Rh(SO4)F in P-1, holes; HSE06 with spin–orbit coupling; 600 K Seebeck coefficient when doped to 1e+18 carriers per cubic centimeter 785 uV/K; 600 K Seebeck coefficient when doped to 1e+19 carriers per cubic centimeter 587 uV/K; 600 K Seebeck coefficient when doped to 1e+20 carriers per cubic centimeter 389 uV/K; 600 K Seebeck coefficient when doped to 1e+21 carriers per cubic centimeter 195 uV/K
tetragonal YCeAsO2 in I4mm, As 3d level, reference: arsenic, in space group 166; DFT (r2SCAN); binding energy with respect to the top of the valence band 39.13 eV; core-level ΔE_b -2.57 eV; initial-state contribution to the core-level shift -2.34 eV; BE shift due to core-hole screening -0.23 eV